Compound & Symmetry & System & Method & Remark & Result \\
\hline
a-Ga-Zn-O (cation ratio Ga:Zn = 1:5) & - & O atom (neighbours Zn at 1.92 Å (which has 4 O), Zn at 1.93 Å (4 O), Zn at 2.00 Å (4 O), Zn at 2.03 Å (3 O); 6.33 Å from the defect) at an O vacancy holding one H (charge 0; as H on metal; the missing O was bonded to 2 Ga and 1 Zn; nearest metals Ga at 1.9 Å, Ga at 2.1 Å, Zn at 2.5 Å, Zn at 2.8 Å and Zn at 2.8 Å) & DFT (r2SCAN) & not checked against measurements; a learned potential made the glass; it may ionize in a larger cell; this form is never the stable one in HSE06 & A_iso(¹⁷O) -72.8 MHz; principal value of A(¹⁷O) with the smallest magnitude -65.0 MHz; principal ¹⁷O HFCC (middle in magnitude) -65.3 MHz; oxygen-17 principal hyperfine parameter A of largest magnitude -88.1 MHz \\
Cu & No. 225 & cleavage through a sheet of Ru on Cu sites in the (111) plane, Γ_Ru = 6.03 nm⁻² (1 per 3 primitive 2D cells), cell charge q = 0, cleaved between atomic planes spaced by 2.06 Å & PBEsol on rescaled r2SCAN geometries & the same calculation in r2SCAN missed its lab check; may be of another magnetic state & change in relaxed work of separation per Ru atom (bulk-to-surface segregation energy, negative if embrittling) 0.24 eV; relative change in relaxed W_sep vs. the pure crystal 6.9 % \\
amorphous InGaZnO_x (In/Ga/Zn molar ratio 3/1/1) & - & O atom (bonded to 1 In and 2 Ga; 3.44 Å from the defect) at interstitial H (charge +1; as a hydroxyl; nearest metals In at 2.5 Å, Ga at 2.6 Å, Zn at 2.6 Å, In at 2.6 Å and In at 2.7 Å) & DFT (r2SCAN) & not checked against measurements; a learned potential made the glass; without the cell's charged background, about 0.2 eV higher per unit of positive charge; with the core hole its sign may differ & O 1s XPS binding energy shift (initial-state approximation) referenced to the mean of all O sites in the defect-free film 0.19 eV; ΔEB(O 1s, initial state) with respect to the same site in the defect-free cell 0.17 eV \\
transfer of one hydrogen atom from SiHCl3* to the surface, leaving SiCl3*, on NiSi(111) (Ni/Si-terminated, 8.6 preadsorbed CO/nm²) & - & in-plane cell area 1.16 nm² & harmonic transition-state theory on rev-vdW-DF2 & this method missed its lab check on clean surfaces' barriers; the surface itself rearranges; may be too fast, as any rise to the separated fragments isn't counted & base-10 logarithm of the forward reaction rate constant in s⁻¹ at 200 °C -8.4; base-10 logarithm of the forward reaction rate constant in s⁻¹ at 300 °C -5.0; base-10 logarithm of the forward reaction rate constant in s⁻¹ at 400 °C -2.5; log10 of the probability of reaction per impinging gas molecule at 300 °C, provided the layer does not block it -18.2 \\
the reaction Si3H8* → SiH3SiHSiH3* + H* on Co/Si-terminated CoSi(100) precovered with 13.7 Si per nm² & - & 1.17 nm² cell & optB88-vdW//rev-vdW-DF2 & the same calculation in rev-vdW-DF2 missed its lab check on clean surfaces' barriers & barrier height from the adsorbed reactant to the transition state 0.52 eV; reverse activation energy relative to the separately adsorbed products 1.64 eV; Ea,app (from the gas-phase reactant) -0.16 eV \\
CHCCHCCHC* → CHCCHCCH* + C* on Rh(100) & - & - & r2SCAN+rVV10//rev-vdW-DF2 & the same calculation in rev-vdW-DF2 missed its lab check; the barrier may be too low, as DFT didn't follow the whole path & barrier height from the adsorbed reactant to the transition state 0.95 eV \\
rutile cell of 16 TiO2 formula units with substitution of 1 Er for Ti and 1 F for O & - & space group Cm, lowest-energy configuration sampled, fully relaxed at zero pressure, a ≤ b in the parent rutile frame & DFT-LDA & not checked against measurements; the rutile cell can't hold a distortion that may lower it & length of lattice vector a 4.575 Å; unit cell parameter b 4.575 Å; c-axis lattice constant 2.953 Å; V_cell/Z 30.90 Å3; maximum deviation of the cell angles from 90° 0.1 deg \\
amorphous InGaZnO4 (cooled at 3 K/ps) & - & Ga atom (bonded to 4 O; 2.47 Å from the defect) at an O vacancy with one H 2.9 Å away (charge -1; as H on metal; the missing O was bonded to 3 In; the metals nearest to the vacant site are In at 1.9 Å, In at 1.9 Å, In at 2.0 Å, Zn at 2.9 Å and Ga at 3.5 Å) & DFT (r2SCAN) & not checked against measurements; a learned potential made the glass; metals trap two of the electrons, and in HSE06 such forms are almost never as stable as charge +1; includes a lasting rearrangement of the glass; without the cell's charged background, about 0.2 eV higher per unit of positive charge; with the core hole its sign may differ & Ga 1s XPS binding energy shift (initial-state approximation) referenced to the mean of all Ga sites in the defect-free film 0.04 eV; ΔEB(Ga 1s, initial state) with respect to the same site in the defect-free cell -0.22 eV \\
amorphous GeS2 & - & one CO molecule, at one cell's lowest site, centred 3.3 Å from the nearest atom of the undisturbed glass, closest contact C to S 3.17 Å & r2SCAN on r2SCAN+rVV10 geometries & not checked against measurements; a learned potential made the glass & gas insertion energy E_ins (w.r.t. the free gas, negative for binding) -0.04 eV \\
amorphous InGaZnO_x (In/Ga/Zn molar ratio 3/1/2) & - & O atom (bonded to 4 In; 2.55 Å from the defect) at interstitial H (charge -1; as H on metal; nearest metals Zn at 1.7 Å, In at 1.9 Å, In at 2.2 Å, In at 2.8 Å and In at 3.2 Å) & DFT (r2SCAN) & not checked against measurements; a learned potential made the glass; usually not the lowest form at this charge; without the cell's charged background, about 0.2 eV higher per unit of positive charge; with the core hole its sign may differ & O 1s XPS binding energy shift (initial-state approximation) referenced to the mean of all O sites in the defect-free film -0.29 eV; ΔEB(O 1s, initial state) with respect to the same site in the defect-free cell -0.26 eV \\
the reaction Si3H8* → SiH3SiH2* + SiH3* on Si-terminated CoSi2(111) precovered with 5.4 Co per nm² & - & 1.12 nm² cell & harmonic transition-state theory on r2SCAN+rVV10//rev-vdW-DF2 & the same calculation in rev-vdW-DF2 missed its lab check on clean surfaces' barriers; the program warned about an electronic state; the path may rise further; only an estimate, as no saddle converged & log₁₀ of the surface reaction probability per collision from the gas phase at 300 °C 0.0 \\
the reaction Mo((CH3)3CN)2Cl2* → Mo(CH3C(CH2)(CH3)N)((CH3)3CN)Cl2* + H* on Mo(110) precovered with 9.1 NH per nm² & - & 1.75 nm² cell & harmonic transition-state theory on rev-vdW-DF2 & this method missed its lab check on clean surfaces' barriers; the layer has a lower arrangement that the search missed; the layer rearranges into a higher form than its reference, and a lower one may exist; may be too fast, as any rise to the separated fragments isn't counted & log10 of the probability of reaction per impinging gas molecule at 300 °C, provided the layer does not block it 0.0 \\
OH-terminated α-cristobalite SiO2(101) with 4.9 single Si-OH groups per nm² & - & band of the O-H stretch of hydrogen-bonded OH bonded to Si and Zr (one mode per cell) at the reacting site after the step O-SiMe3* + ZrCl4 → O-ZrCl3* + SiMe3Cl (earlier: SiMe3(NMe2) binds at O-H and loses NMe2 as HNMe2), in-plane cell area of 1.6 nm² & r2SCAN+rVV10 & such values missed their lab check in r2SCAN+rVV10; the product may have lower forms & harmonic frequency ω 3566 1/cm; harmonic vibrational frequency upon H-to-D isotopic substitution 2597 1/cm \\
Al(CH3)2 adsorbed on Al/Rh-terminated RhAl(110) precovered with 11.9 F per nm² & - & 1.01 nm² cell & optB88-vdW//rev-vdW-DF2 & the same calculation in rev-vdW-DF2 missed its lab check on clean surfaces; the surface itself rearranges; the layer rearranges into a lower form than its reference; an adsorbed state may be short-lived; the layer has a lower arrangement that the search missed; may include a further rebuilding of the surface & formation energy with Al(s), CH4(g) and H2(g) as reference states -1.70 eV \\
MgO & Fm-3m & Sc on Mg's site next to Sc on Mg's site, charge +1, spin 1/2, about D2h symmetry, nucleus: O with 4 Mg at 2.06 to 2.16 Å and 2 Sc at 2.15 to 2.16 Å, 2.15 Å from the atom with the most spin, mean of 2 alike & hybrid DFT (HSE06) & - & isotropic part of the ¹⁷O hyperfine tensor 3.92 MHz; anisotropic part b of the ¹⁷O hyperfine interaction (A∥ = a_iso + 2b) -4.28 MHz; Voronoi atomic spin population ρ 0.047 electrons; integrated s spin density inside the atomic PAW sphere -0.001 electrons; PAW-sphere p spin population of the atom 0.001 electrons \\
wurtzite-structure AlN containing 25 at.% strontium and 25 at.% tin relative to total cations & - & zero stress, one Al24Sr12Sn12N48 special quasirandom structure (SQS) & r2SCAN+rVV10 & the gap is narrow, which makes responses unsure & effective IR-active phonon frequency for E ⊥ c 452 1/cm; effective polar phonon frequency parallel to c 411 1/cm \\
reaction Ru(cymene)(chd)* + O* → Ru(cyclo[CH2CHCHCHCHCH])(cymene)* + OH* on Ru(0001) precovered with 5.0 O per nm² & - & 1.59 nm² cell, chd: 1,3-cyclohexadiene, cymene: p-cymene & harmonic transition-state theory on RPBE//rev-vdW-DF2 & may be too fast, as any rise to the separated fragments isn't counted & log10 of the forward rate constant in site⁻¹ s⁻¹ at 200 °C and unit coverages 3.0; log10 of the forward rate constant in site⁻¹ s⁻¹ at 300 °C and unit coverages 4.8; log10 of the forward rate constant in site⁻¹ s⁻¹ at 400 °C and unit coverages 6.1 \\
OsAl & No. 221 & Sc on the Os site & DFT (r2SCAN) & not checked against measurements & heat of solution of scandium (references: bulk Sc and bulk Os) 0.11 eV \\
α-Al2O3 & - & C on the Al site, net magnetization 0 μB (q = +1), 1 μB (q = 0) & DFT (r2SCAN) & this method missed its lab check & E(+1/0) - E_VBM 3.79 eV; E_CBM - E(+1/0) 3.36 eV \\
reaction Cu(hfac)(cod)(g) + 2 Al(C2H5)3(g) → CuAl2(s) + cod(g) + 3/5 CHCCHCCF2(g) + 6 C2H4(g) + 2 CO(g) + 1/2 H2(g) + 24/5 HF(g) & - & cod: 1,5-cyclooctadiene, hfac: hexafluoroacetylacetonate & rev-vdW-DF2 & this method missed its lab check, putting depositions too far uphill & E_elec(products) − E_elec(reactants) 7.28 eV; Gibbs reaction energy at 200 °C, all gases at 1 bar each -1.92 eV; Gibbs reaction energy at 300 °C, all gases at 1 bar each -3.66 eV; Gibbs reaction energy at 400 °C, all gases at 1 bar each -5.39 eV \\
zinc-blende GaAs & F-43m & Ta on Ga's site, charge +2, no free-carrier scattering, 1e20 defects/cm³ & PBEsol (partly with r2SCAN force constants) + T-matrix and Boltzmann transport & the same calculation in r2SCAN missed its lab check on dopants that give free carriers; from a small supercell, whose images affect the defect strongly & average defect scattering rate of 0.5 THz phonons from mass contrast alone 0.038 ns⁻¹; average defect scattering rate of 1 THz phonons from mass contrast alone 1.2 ns⁻¹; average defect scattering rate of 1.5 THz phonons from mass contrast alone 34 ns⁻¹; average defect scattering rate of 2 THz phonons from mass contrast alone 39 ns⁻¹; average defect scattering rate of 3 THz phonons from mass contrast alone 21 ns⁻¹; average defect scattering rate of 4 THz phonons from mass contrast alone 12 ns⁻¹ \\
decomposition of SiI2N(CH3)2* into SiIN(CH3)2* and I* over Si/Ti-terminated TiSi2(131) in the C54 phase (lattice constants ordered a < b < c) & - & - & harmonic transition-state theory on rev-vdW-DF2 & this method missed its lab check on barriers; an adsorbate has partly split; no saddle was found on the path & base-10 logarithm of the forward reaction rate constant in s⁻¹ at 200 °C 12.9; base-10 logarithm of the forward reaction rate constant in s⁻¹ at 300 °C 13.0; base-10 logarithm of the forward reaction rate constant in s⁻¹ at 400 °C 13.0 \\
ordered Ga0.75Al0.25P & No. 215 & Ta interstitial defect, atomically ordered alloy & DD-RSH-CAM & a lower state may be missing; spin-orbit coupling matters here, and is left out; less sure for a partly filled d or f shell; this method missed its lab check & E(+2/+1) - E_VBM 1.13 eV; E_CBM - E(+2/+1) 1.25 eV; E(+1/0) - E_VBM 1.60 eV; E_CBM - E(+1/0) 0.77 eV; E(0/-1) - E_VBM 2.12 eV; E_CBM - E(0/-1) 0.25 eV \\
reaction Ni(iPr-dad)2(g) + 19 O2(g) → Ni(s) + 12 CO2(g) + 4 HCN(g) + 14 H2O(g) & - & iPr-dad: 1,4-diisopropyl-1,4-diazabutadiene & ωB97M(2) with measured sublimation enthalpies & the same calculation in ωB97M-V missed its lab check & ΔH_298K for the reaction -76.72 eV \\
vapor-phase conversion of In(CH3)3 to In(N(CH3)2)(CH3)2 by protonolysis with HN(CH3)2 (byproduct CH4) & - & - & ωB97X-D3(BJ) & - & reaction entropy change ΔS at 298 K and a pressure of 1 bar -44.3 J/(mol K); change in zero-point energy on reaction -2.4 kJ/mol \\
amorphous InGaZnO_x (In/Ga/Zn molar ratio 4/1/1) & - & metal atom (of those within 4 Å) whose 1s level changes most at interstitial H (charge +1) & HSE06 ΔSCF on r2SCAN geometries & not checked against measurements; a learned potential made the glass; some sites aren't minima in HSE06; some sites include a lasting rearrangement of the glass & 1-standard-deviation spread of the Ga 2p XPS chemical shift over the 4 sites at which that atom is gallium 0.50 eV; 1-standard-deviation spread of the In 3d XPS chemical shift over the 22 sites at which that atom is indium 0.29 eV \\
pristine tungsten (110) substrate & - & C atom (in C8H21N2Si; bonded to 2 H, N and C; C-N 1.49 Å, C-C 1.51 Å) of reacted SiH2(NEt2)2 (split into C8H21N2Si (on W) and H (on W)), surface concentration Γ = 0.67 nm⁻² & PBEsol ΔSCF on r2SCAN+rVV10 geometries & not checked against measurements; other products may be lower & core-level C 1s binding-energy shift (relative to C bonded to 2 H, N and C in gaseous SiH2(NEt2)2, after adding the adsorbate-free surface's work function) -0.39 eV \\
diamond cubic Si & Fd-3m & W on Si's site, charge -1, spin 1/2, about D2d symmetry, nucleus: W with 4 Si at 2.41 Å, part of the defect and with the most spin & r2SCAN on HSE06 geometries & transition-metal guests' couplings missed their lab check; the orbital term is left out, and may be large; the isotropic part lacks core polarization; in a test radical the isotropic part was over 25% off the all-electron value & axial part b of the tungsten-183 hyperfine interaction (A∥ = a_iso + 2b) 9.17 MHz \\
tetragonal SrTiO3 & I4/mcm & vacancy of Ti, net spin 1 μB at charge -3 and 0 μB at charge -4 & hybrid DFT (HSE06) & one charge is never the lowest (negative U); depends on the cell's size; the host itself traps this carrier about as well; may include a distortion of the host itself & E(-3/-4) - E_VBM 0.56 eV; E_CBM - E(-3/-4) 2.80 eV \\
hydroxylated wurtzite-phase ZnO(10-10) carrying 3.0 terminal and 3.0 bridging OH with 3.0 co-adsorbed H2O per nm² & - & C atom (in C4H13N2Si; bonded to 3 H and N; one of 4 alike) of the adsorbed product of the step O-H* + SiH(NMe2)3 → O-SiH(NMe2)2* + HNMe2, surface concentration Γ = 0.75 nm⁻² & HSE06 ΔSCF on r2SCAN+rVV10 geometries & its lab check passed, but had no case like this; the product may have lower forms & C 1s binding energy (referenced to the vacuum level of the adsorbate-free surface, calibrated to one measured line) 290.51 eV \\
bare θ-TaN(0001), ending in Ta & - & F atom (in C5HF6O2; bonded to C; one of 6 alike) of reacted hexafluoroacetylacetone (enol) (split into C5HF6O2 (on Ta) and H (on Ta)), surface concentration Γ = 1.12 nm⁻² & PBEsol ΔSCF on r2SCAN+rVV10 geometries & its lab check passed, but had no case like this; the surface is metastable, as it has a lower form; other products may be lower & F 1s core-level binding energy (CLBE, Fermi-level reference, aligned to one measured peak) 687.12 eV \\
wurtzite GaN & P63mc & Be on Ga's site next to Mg on Ga's site, charge -1, spin 1/2, about C1 symmetry, nucleus: Ga with 4 N at 1.94 to 1.96 Å, 3.43 Å from the atom with the most spin & r2SCAN on HSE06 geometries & - & ⁶⁹Ga quadrupole coupling constant -8.61 MHz; Voronoi atomic spin population ρ -0.003 electrons \\